Simulation summary

* In2Al5As7 in R3m: GGA-PBEsol theoretical smallest valence-to-conduction band gap at the same k-point 0.866 eV
* Ag1 Cu1 Fr2 Te4 Ti1 in C222: GGA-PBEsol theoretical smallest valence-to-conduction band gap at the same k-point 1.283 eV